Calculated properties

With GGA-PBEsol, we obtain for the (100) face of orthorhombic ZrO₂ (space group Pca2₁) (thickness t = 5.3 Å) (remark: doubtful: it includes the strain energy of another functional's geometry) a surface energy σ of 1.27 J/m^2. Experimentally, ZrO2 (monoclinic, P21/c) has a mean surface energy of 1.9 J/m² (surface enthalpy, derived from experimental data).

With AM05, we obtain for a selenium atom occupying an arsenic lattice site in monoclinic In₃AsSb₂ (space group Cm) (substitution level 1/5) a calculated occupied-unoccupied gap of 0.000 eV.

With GGA-PBEsol, we obtain for a neutral missing aluminum atom in rhombohedral AlBSb₂ (space group R3m) (28-atom cell, μ_i = μ_i(pure element)) a defect formation energy of 0.36 eV.

Calculations on the (112̄0) face of rhombohedral TaLi₂SbO₆ (space group R3̄) (thickness t = 5.2 Å) with GGA-PBE yield a surface energy σ of 0.89 J/m^2.